Computed values

## ordered Rb0.5Li0.5Cl [P3121, no. 152]
TASK results
theoretical excess of the least direct gap over the band gap in TASK: 0.04 eV

## ordered RbGa0.5Al0.5F3 [Fm-3m, no. 225]
TASK results
theoretical excess of the least direct gap over the band gap in TASK: 0.14 eV

## SrOBr2 [R3m, no. 160]
TASK results
theoretical excess of the least direct gap over the band gap in TASK: 0.34 eV

## Li2GeWO6 [R3, no. 146]
TASK results
theoretical excess of the least direct gap over the band gap in TASK: 0.39 eV